With r²SCAN+rVV10, we obtain for the Sb_Te defect (site 2 of 2) in Sn₂SSeTe₂ (space group P3m1) (1 in every 8 substituted) (remark: doubtful: it includes the strain energy of another functional's geometry) a substitution energy of 0.8 eV.

Calculations on the N_C defect (next to 6 Ti) in Ti₃NbAl₂C₂ (space group P3m1) (1 in every 8 substituted) with PBE yield a substitution energy of -2.0 eV.

With PBE, we obtain for the N_O defect (site 1 of 2) in SrCa₂Cu₃O₆ (space group P2/m) (1 in every 12 substituted) a substitution energy of 4.4 eV.

Calculations on the Al_Zn defect (site 4 of 4) in MgCdZn₄O₆ (space group P1) (1 in every 8 substituted) with PBEsol yield a substitution energy of -2.7 eV.